With r²SCAN, we obtain for Sc2MgGaC (scandium magnesium gallium carbide) (space group P4/mmm) a volume of 17.3 Å³ per atom.
With HSE06, we obtain for TeCl (space group C2/m) a computed band gap of 1.54 eV.
Calculations on intermetallic Ac3In (space group Pm-3m) (wavelength: 532, thickness: 10) with PBEsol, for the best-conducting or the mean polarisation (remark: above a zero of ε1 at 0.87 eV that is too damped to count) yield an energy of the lowest plasmon for the best-conducting or the mean polarisation of 9.76 eV.
Calculations on KBa4Bi3 (space group P6322) (temperature: 300) with Boltzmann equation in PET-MAD, on a structure that the potential relaxed and DFT didn't yield a mean lattice thermal conductivity at 300 K by the Boltzmann equation in a learned potential of 0.58 W/(m K), a lattice thermal conductivity in its best direction at 300 K by the Boltzmann equation in a learned potential of 0.72 W/(m K), a lattice thermal conductivity in its worst direction at 300 K by the Boltzmann equation in a learned potential of 0.52 W/(m K), a ratio of the best direction's lattice thermal conductivity to the worst's at 300 K by the Boltzmann equation in a learned potential of 1.38, a mean lattice thermal conductivity with one isotope of each element at 300 K by the Boltzmann equation in a learned potential of 0.59 W/(m K) and a mean width of the phonons, as a share of their frequency, at 300 K by the Boltzmann equation in a learned potential of 2.7 %.
Calculations on Sr2MgMoN4 (strontium magnesium molybdenum nitride) (space group I-4) with r²SCAN yield a density of 4.59 g/cm³, an energy above competing phases of 79 meV/atom and a cohesive energy of 4.76 eV/atom.
With r2SCAN+rVV10, we obtain for La4GeI5 (space group C2/m) a volume of 38.3 Å³ per atom.
Calculations on Rb2Tl2TiO4 (space group P21/c) with r2SCAN+rVV10 yield a computed least direct gap of 2.97 eV.
With r²SCAN, we obtain for Sr6N2Te3 (space group I4/mmm) a magnetic moment of 0.00 μB per atom.
Calculations on K2ZnO2 (space group Ibam) with a calculation of effective masses (r2SCAN on HSE06's structure, without spin-orbit coupling) yield a hole mass in the lightest direction of 3.15 mₑ, a hole mass in the heaviest direction of 11.66 mₑ, a holes' distance to the next band at their edge of 0.24 eV, an electrons' least distance to the next band, among the states near their edge of 3.29 eV and a holes' least distance to the next band, among the states near their edge of 0.13 eV.
With anisotropic Eliashberg theory in PBEsol, we obtain for intermetallic ThHg2 (space group P6_3/mmc) a superconducting temperature by anisotropic Eliashberg theory of 0.0 K.
Calculations on BaNb2O4 (barium niobium oxide) (space group Pbcm) with r²SCAN yield a volume of 14.3 Å³ per atom.
Calculations on Zr6RuPbSe (space group P-6) with linear response in r2SCAN yield an electron-phonon coupling λ in r2SCAN of 0.61.
With r²SCAN, we obtain for CsW2O6 (space group Fd-3m) a magnetic moment of 0.11 μB per atom.
Calculations on NaLiRa2F6 (sodium lithium radium fluoride) (space group P4/mmm) with r2SCAN+rVV10 yield a density of 6.95 g/cm³, an energy above competing phases of 16 meV/atom and a cohesive energy of 4.85 eV/atom.
With PBEsol, we obtain for YbBr2 (space group Pbcn) an energy to lift an f electron into the empty bands, in the Hubbard-I limit of 2.5 eV.
Calculations on LuAlB2O6 (space group C2/c) with PBE0 yield a volume of 8.4 Å³ per atom.
Calculations on Ca3SnS4 (calcium tin sulfide) (space group Pm-3m) with a calculation of effective masses (r2SCAN on HSE06's structure, without spin-orbit coupling) yield a hole mass in the lightest direction of 0.03 mₑ, a hole mass in the heaviest direction of 0.03 mₑ, a holes' distance to the next band at their edge of 3.00 eV, an electrons' least distance to the next band, among the states near their edge of 0.00 eV, a holes' least distance to the next band, among the states near their edge of 3.00 eV and a mean mass of the heavier carrier in r2SCAN of 0.24 mₑ.
With r²SCAN, we obtain for ThRh2Si2 (space group I4/mmm) a magnetic moment of 0.00 μB per atom.
Calculations on intermetallic MgPd2Sn (space group I4/mmm) with r²SCAN yield a volume of 16.7 Å³ per atom.
Calculations on LiAgB2 (lithium silver boride) (space group P3m1) with r²SCAN yield a formation energy of 0.15 eV per atom.
With r2SCAN+rVV10, we obtain for BiPO4 (space group I4_1/a) a density of 7.23 g/cm³, an energy above competing phases of 37 meV/atom and a cohesive energy of 5.03 eV/atom. In the lab, BiPO4 (P21/m) shows a density of 6.323 g/cm³.
Calculations on MgPdGa (space group Pnma) with r²SCAN yield a computed band gap of 0.00 eV.
Calculations on RbTaB6O12 (space group P2_13) with r2SCAN+rVV10 yield a formation energy of -2.65 eV per atom.
Calculations on CsK2As (cesium potassium arsenide) (space group Fm-3m) with r2SCAN+rVV10 yield a density of 3.47 g/cm³, an energy above competing phases of -8 meV/atom and a cohesive energy of 1.90 eV/atom.
With r²SCAN, we obtain for Hg2Ta2O7 (mercury tantalum oxide) (space group C2/c) (remark: without LO-TO splitting) a highest zone-center phonon of 946 cm⁻¹.
With r2SCAN, for the best-conducting or the mean polarisation, we obtain for NaCa2MgPd2Cd4 (space group P4/mbm) an energy of the lowest plasmon for the best-conducting or the mean polarisation of 8.39 eV.
Calculations on MgGaCl3 (space group R3c) with HSE06 yield a computed band gap of 4.94 eV.
With HSE06, we obtain for Ba5Zr3Ti2O15 (barium zirconium titanium oxide) (space group R-3m) a computed band gap of 3.96 eV.
Calculations on Be3As2 (beryllium arsenide) (space group I-42d) with r2SCAN+rVV10 yield a magnetic moment of 0.00 μB per atom.
With HSE06, we obtain for SiCH2Br2 (space group C2221) a computed band gap of 5.67 eV.
Calculations on Ca3Bi2Ge3O12 (space group Ia-3d) with r²SCAN yield a volume of 13.7 Å³ per atom.
Calculations on wurtzite GeSi (space group P6_3mc) with HSE06 yield a computed band gap of 0.97 eV. Experimentally, Si0.5Ge0.5 (alloy, amorphous) has an optical gap of 1.45 eV (film, hydrogenated a-Si,Ge:H, about 50 at.% Ge, glow discharge, Tauc plot).